Task: estimate the PBEsol result for the (111) surface plane of Pd3Ag intermetallic [Pm-3m] (9.0 Å slab).
Answer: density of states N(E) averaged over approximately E_F ± 0.2 eV 1.234 states/eV per atom

Task: estimate the LDA result for a Cd dopant on an In site (Cd_In) (site 1 of 4) in As3Ga3In4Sb4 [P1] (1 in every 8 substituted) (remark: doubtful: it includes the strain energy of another functional's geometry).
Answer: substitution energy E_sub 0.5 eV

Task: estimate the HSE06 result for the (010) surface of Pb4CdS5 [Immm] (11.7 Å film).
Answer: mean nearest-neighbour (NN) spacing 2.702 Å, slab thickness d between the centres of the outermost atoms 9.347 Å and shortest interatomic distance d_min 2.671 Å

Task: estimate the r2SCAN+rVV10 result for a neutral vanadium-on-Hf antisite defect (next to 12 Fe and 4 Hf) in Hf3VFe8 intermetallic [R3m] (simulation box of 36 atoms) (remark: doubtful).
Answer: density of states N(E) averaged over approximately E_F ± 0.4 eV 0.713 states/eV per atom, spin polarisation near the Fermi level -32.49 %, total magnetic moment per cell 40.75 μ_B and highest spin moment of any atom 2.520 μ_B

Q: What does r2SCAN give for a neutral O interstitial in NaBaGaF6 [P312] (27-atom cell, from the pure elements)?
A: The formation enthalpy is 2.4 eV.

Task: estimate the TASK result for Ac2GeI2 [C2/m] (remark: doubtful).
Answer: electron band mass 0.55 m_e

Q: What does HSE06 give for a Co dopant on a Pd site (Co_Pd) in Zr2Pd2InSb (zirconium palladium indium antimonide) [I-42d] (1 in every 8 substituted)?
A: The theoretical gap between the highest occupied and lowest unoccupied levels is 0.000 eV.

Task: estimate the rVV10 result for Ge3Sb2SeTe5 [Cm] (remark: doubtful).
Answer: density of states N(E) averaged over approximately E_F ± 0.4 eV 0.275 states/eV per atom

Task: estimate the EAM (force field) result for Fe3Co4 [I4/mmm].
Answer: volume 11 Å³/atom

Task: estimate the rev-vdW-DF2 result for NbW3S6Se2 [P-6m2].
Answer: density of states N(E) averaged over approximately E_F ± 0.4 eV 0.242 states/eV per atom

Task: estimate the PBEsol result for Nb3Co2RuSi3 (niobium cobalt ruthenium silicide) [Amm2].
Answer: volume 14 Å³/atom

Task: estimate the SevenNet-0 (machine-learned potential) result for a neutral Br-site vacancy (V_Br) (5-fold site) in ordered CsBr0.6I0.4 [C2/m] (30-site supercell, all Δμ = 0 relative to the elemental phases) (remark: doubtful: it relaxed to a cell whose proportions differ from the given one's by over 8%).
Answer: formation enthalpy 2.0 eV